Calculated properties

Task: estimate the HSE06 result for ScGeNO2 [Imma].
Answer: me* 0.89 mₑ

Task: estimate the r²SCAN+rVV10 result for GeClBr [C2/m, No. 12] (remark: without LO-TO splitting).
Answer: highest optical phonon frequency at Γ 287 cm-1

Q: What does mBJ give for AgHg2BSe4 [I-4, No. 82] (remark: doubtful)?
A: The directional harmonic mean hole mass ⟨1/mh*⟩⁻¹ is 0.230 mₑ.

Q: What does PBEsol give for PbF2 [P4_2/mnm, No. 136]?
A: The heat of formation is -2.29 eV/atom.
As measured, PbF2 (phase not stated) has a formation enthalpy of -2.291 eV/atom (single crystal, 298 K).

Task: estimate the MS2 result for In3GaP2As2 [P3m1, No. 156].
Answer: volume 25.6 A^3/atom

Task: estimate the HSE06 result for Sc8Si5C [I-4].
Answer: density of states within about 0.4 eV of the Fermi energy 0.297 states/eV per atom

Task: estimate the LDA result for RbCdIrCl6 [P312, No. 149].
Answer: volume 27.5 A^3/atom

Task: estimate the AM05 result for Mg2Hg2Se3Te [P3m1] (+1% biaxial strain in the (0001) plane).
Answer: volume 29.9 A^3/atom

Task: estimate the r2SCAN result for KAsF6 [R-3].
Answer: static dielectric constant ε0 5.2

Task: estimate the PBEsol result for InGa4Sb5 [Imm2, No. 44].
Answer: min. optical phonon freq. at Γ (imag. as negative) 38.55 cm-1, average lattice thermal conductivity at 300 K 12.75 W/m-K and isotopically pure lattice thermal conductivity κ_pure at 300 K, averaged over x, y and z 12.87 W/m-K
Experimentally, Ga0.8In0.2Sb (alloy, F-43m) has a thermal conductivity of 0.068 W/(cm K) (polycrystal, 300 K).

Task: estimate the r2SCAN result for SnHfO3 [R3m].
Answer: volume 14.4 A^3/atom

Task: estimate the Stillinger-Weber (force field) result for Cd3HgZn2Te6 [P3m1, No. 156].
Answer: volume 31.9 A^3/atom